[transition-state theory on optB88-vdW//r²SCAN+rVV10] a-SiO2 (4.1 OH/nm²), reaction [C2H3O2]* + Ru(tmm)(CO)3 → [C2H3O2]Ru(tmm)(CO)2* + CO (Ru(tmm)(CO)3 = tricarbonyl(trimethylenemethane)ruthenium) at a full inhibitor layer of acetic acid (bound by AcOH + OH* → C2H3O2* + H2O; 3.4 per nm²), 1.45 nm² cell, gas at 10 Pa (remark: not checked against measurements; one patch of a glass that a learned potential made; the slab has a lower form; with estimated vibrations): base-10 logarithm of the product desorption rate constant in s⁻¹ at 250 °C = 12.9